DFT results

DFT (r2SCAN) predicts that Y3Pt2Ge3 (Cmcm, No. 63) (remark: metallic, and in good metals electrons carry most of the heat) has a Pugh's ratio B/G of 1.76, a longitudinal sound velocity of 4.66 km s⁻¹, a transverse acoustic velocity of 2.65 km s⁻¹, a mean sound velocity vm of 2.95 km s⁻¹, a θ_Debye of 321 K and a lower limit of lattice thermal conductivity of 0.74 W m⁻¹ K⁻¹. DFT (r2SCAN) predicts that SrDy2O4 (Pnma, No. 62) has a Pugh's ratio B/G of 1.77, a longitudinal sound velocity of 5.26 km s⁻¹, a transverse acoustic velocity of 2.99 km s⁻¹, a mean sound velocity vm of 3.32 km s⁻¹, a θ_Debye of 405 K and a lower limit of lattice thermal conductivity of 1.0 W m⁻¹ K⁻¹. DFT (r2SCAN) gives CoPt5 (C2/m, No. 12) (remark: metallic, and in good metals electrons carry most of the heat) a Pugh's ratio B/G of 2.77, a longitudinal sound velocity of 4.37 km s⁻¹, a transverse acoustic velocity of 2.16 km s⁻¹, a mean sound velocity vm of 2.42 km s⁻¹, a θ_Debye of 294 K and a lower limit of lattice thermal conductivity of 0.80 W m⁻¹ K⁻¹. DFT (r2SCAN) predicts that HfRhIrGa (I-4m2, No. 119) (remark: metallic, and in good metals electrons carry most of the heat) has a Pugh's ratio B/G of 2.39, a longitudinal sound velocity of 4.85 km s⁻¹, a transverse acoustic velocity of 2.51 km s⁻¹, a mean sound velocity vm of 2.81 km s⁻¹, a θ_Debye of 336 K and a lower limit of lattice thermal conductivity of 0.89 W m⁻¹ K⁻¹. DFT (r2SCAN) predicts that NbPd6In (P4/mmm) (remark: metallic, and in good metals electrons carry most of the heat) has a Pugh's ratio B/G of 2.30, a longitudinal sound velocity of 5.07 km s⁻¹, a transverse acoustic velocity of 2.66 km s⁻¹, a mean sound velocity vm of 2.97 km s⁻¹, a θ_Debye of 354 K and a lower limit of lattice thermal conductivity of 0.93 W m⁻¹ K⁻¹. r2SCAN+rVV10 predicts that MnPdO6 (P1, No. 1) has a Pugh's ratio B/G of 2.59, a longitudinal sound velocity of 4.15 km s⁻¹, a transverse acoustic velocity of 2.09 km s⁻¹, a mean sound velocity vm of 2.35 km s⁻¹, a θ_Debye of 310 K and a lower limit of lattice thermal conductivity of 0.91 W m⁻¹ K⁻¹. DFT (r2SCAN) predicts that NiIr2Zn3 (Cmmm, No. 65) (remark: metallic, and in good metals electrons carry most of the heat) has a Pugh's ratio B/G of 2.44, a longitudinal sound velocity of 4.85 km s⁻¹, a transverse acoustic velocity of 2.50 km s⁻¹, a mean sound velocity vm of 2.80 km s⁻¹, a θ_Debye of 354 K and a lower limit of lattice thermal conductivity of 0.99 W m⁻¹ K⁻¹. DFT (r2SCAN) gives MgTa3S6 (P6322) (remark: metallic, and in good metals electrons carry most of the heat) a Pugh's ratio B/G of 1.51, a longitudinal sound velocity of 4.73 km s⁻¹, a transverse acoustic velocity of 2.80 km s⁻¹, a mean sound velocity vm of 3.11 km s⁻¹, a θ_Debye of 348 K and a lower limit of lattice thermal conductivity of 0.81 W m⁻¹ K⁻¹. DFT (r2SCAN) gives SrCaNF (R3m, No. 160) a Pugh's ratio B/G of 2.86, a longitudinal sound velocity of 4.86 km s⁻¹, a transverse acoustic velocity of 2.37 km s⁻¹, a mean sound velocity vm of 2.67 km s⁻¹, a θ_Debye of 308 K and a lower limit of lattice thermal conductivity of 0.81 W m⁻¹ K⁻¹. DFT (r2SCAN) predicts that Y3Pt3Al8 (C2/m, No. 12) (remark: metallic, and in good metals electrons carry most of the heat) has a Pugh's ratio B/G of 1.98, a longitudinal sound velocity of 5.26 km s⁻¹, a transverse acoustic velocity of 2.89 km s⁻¹, a mean sound velocity vm of 3.22 km s⁻¹, a θ_Debye of 364 K and a lower limit of lattice thermal conductivity of 0.89 W m⁻¹ K⁻¹. DFT (r2SCAN) predicts that Cr3Ni2Rh3 (Immm, No. 71) (remark: metallic, and in good metals electrons carry most of the heat) has a Pugh's ratio B/G of 1.82, a longitudinal sound velocity of 5.99 km s⁻¹, a transverse acoustic velocity of 3.37 km s⁻¹, a mean sound velocity vm of 3.75 km s⁻¹, a θ_Debye of 478 K and a lower limit of lattice thermal conductivity of 1.3 W m⁻¹ K⁻¹. DFT (r2SCAN) gives Cr2SbS2 (P2_1/m, No. 11) (remark: metallic, and in good metals electrons carry most of the heat) a Pugh's ratio B/G of 1.26, a longitudinal sound velocity of 4.16 km s⁻¹, a transverse acoustic velocity of 2.58 km s⁻¹, a mean sound velocity vm of 2.85 km s⁻¹, a θ_Debye of 313 K and a lower limit of lattice thermal conductivity of 0.71 W m⁻¹ K⁻¹.